Computed values

When the (112̄0) surface plane of CdGa₄As₄S (R3m, #160) is calculated with r2SCAN, the valence band maximum below the vacuum level is 5.33 eV.
We ran r2SCAN on PtAl₅ (I4/mcm, #140) and found that its magnetic moment per atom is 0.00 μ_B/atom.
We ran the study of a defect in HSE06 (in r²SCAN+rVV10's lattice) on substitutional Br on the Se site in WSe₂ (tungsten diselenide) (P6₃/mmc, #194) and found that its donor ionisation energy EC − ED calculated with HSE06 is 0.24 eV and its distance of the deepest charge transition level from the closer band edge, calculated with HSE06 is 0.24 eV.
We ran r²SCANh on Ag₁₆ZnBe₇Ge₈S₃₂ (I4̄, #82) and found that its magnetic moment per atom is 0.00 μ_B/atom.
When Fe₄GeC₁₂O₁₂S₄ (P1̄, #2) is calculated with DD-r²SCANH with spin-orbit coupling, the theoretical band gap is 4.63 eV.
When LiTlZnS₂ (I4̄m2, #119) is calculated with r²SCANh, the cell volume per atom is 20.7 A^3/atom.
We ran r²SCAN+rVV10 on a neutral vacant Ag site in Cs₃AgSe₂ (R3̄c, #167) (Ag-rich) and found that its E_form is 1.30 eV.
We ran r2SCAN on ordered RhGa₀.₅Al₀.₅ (Fm3̄m, #225) and found that its magnetic moment per atom is 0.00 μ_B/atom.
We ran r2SCAN on Y₂PbO (I4̄2d, #122) and found that its bulk modulus is 69 GPa.
We ran r2SCAN on YSb3Se6 (P21/m) and found that its modulus of rigidity (G) is 13 GPa and its elastic modulus is 33 GPa.
When Ca₃ZnO₄ (P4/mmm, #123) is calculated with r²SCAN+rVV10, the cell volume per atom is 12.7 A^3/atom.
We ran r2SCAN on SmPd₂Ga₂ (I4/mmm, #139) and found that its density ρ is 8.97 g/cc, its energy relative to competing phases is 26 meV/atom and its DOS at the Fermi level is 0.67 per eV per atom.
When the (010) surface plane of Y₂RhSi₂ (C2/m, #12) is calculated with r²SCAN+rVV10, the surface energy is 1.97 J m-2.
When the (210) surface of RuSb (Pnma) is calculated with r²SCAN+rVV10, the surface energy is 1.69 J m-2.
When anatase titanium dioxide is calculated with r2SCAN, the magnetic moment per atom is 0.00 μ_B/atom.
We ran r2SCAN on Lu8FeGe3O20 (P1) and found that its cell volume per atom is 13.3 A^3/atom.